{"compound": "Ru", "space_group": "P6_3/mmc", "system": "molybdenum as a solute on the (0001) face, unreconstructed vicinal (01-19) surface with alternating A and B steps, mean terrace width 10.5 Å, Mo adatom attached to the close-packed B step (triangular microfacet), one Mo per 8.1 Å of step length", "method": "r2SCAN+rVV10 on rescaled PBEsol geometries", "Mo magnetic moment [Bohr magnetons]": 0.0}
{"compound": "Cu", "space_group": "Fm-3m", "system": "molybdenum as a solute on the (111) face, Mo substituting for a surface-layer Cu atom at the foot of the close-packed B-type step (triangular microfacet) on unreconstructed vicinal (332), terrace width 11.7 Å, one Mo per 7.6 Å of step", "method": "DFT (PBEsol)", "Mo magnetic moment [Bohr magnetons]": 0.0}
{"compound": "Zr", "space_group": "P6_3/mmc", "system": "Mo diffusing by the vacancy mechanism, occupying the Zr lattice site, associated with a missing Zr atom", "method": "r2SCAN meta-GGA", "magnetic moment of Mo in the lowest-energy state [Bohr magnetons]": 0.0, "relaxation volume in the lowest-energy state [Å^3]": -20.9, "minimum Mo-Zr distance in the ground state [Å]": 2.88}
{"compound": "Ti2N", "space_group": "P42/mnm", "system": "interstitial Mo", "method": "r2SCAN meta-GGA", "Mo magnetic moment [Bohr magnetons]": 0.0, "defect relaxation volume [Å^3]": 14.1, "nearest Mo–Ti separation [Å]": 2.16, "nearest Mo–N separation [Å]": 2.30}